Calculated properties

Within r2SCAN+rVV10, the reaction Ti(NMe2)4 → C8H23N4Ti* + H* (by C-H scission; Ti(NMe2)4 = tetrakis(dimethylamido)titanium) at a full inhibitor layer of bis(dimethylamino)dimethylsilane (bound by SiMe2(NMe2)2 → SiC6H17N2* + ½ H2; 1.9 per nm²) on bare Ru(0001) (1.57 nm² cell) (remark: the inhibitors move aside, over an unknown barrier) is found to have a Bader charge on the reacting C atom in the transition state of 0.33 e and a Bader charge on the reacting H atom in the transition state of -0.14 e.
The reaction Mo(PhEt)2 → C16H19Mo* + H* (by C-H scission; Mo(PhEt)2 = bis(ethylbenzene)molybdenum) at a full inhibitor layer of ethanol (bound by EtOH → C2H5O* + ½ H2; 6.7 per nm²) on clean W(110) (A = 1.48 nm² per cell) was studied in r2SCAN+rVV10 (remark: an unconfirmed saddle), where its Bader charge on the reacting C atom in the transition state equals -0.23 e and its Bader charge on the reacting H atom in the transition state equals -0.18 e.
Within r2SCAN+rVV10, the reaction SiH3(NiPr2) → C6H16NSi* + H* (by C-H scission; SiH3(NiPr2) = (diisopropylamino)silane) on clean Cu(111) (A = 0.88 nm² per cell) is found to have a Bader charge on the reacting C atom in the transition state of 0.53 e and a Bader charge on the reacting H atom in the transition state of -0.27 e.
Within r2SCAN+rVV10, the etch step (*C)3SiH + HCl(g) → (*C)2SiHCl + *CH (HCl breaking the Si-C back bond) on 4H-SiC(0001) surface with each topmost Si atom terminated by one H atom (simulation cell of 0.98 nm²) (remark: on the hexagonally stacked one of this polytype's two terraces; charges from the smooth valence density) is found to have a Bader charge on the reacting C in the TS of -2.46 e, a Bader charge on the reacting Si in the TS of 2.66 e, a Bader charge on the reacting Cl in the TS of -0.57 e and a Bader charge on the reacting H in the TS of 0.28 e.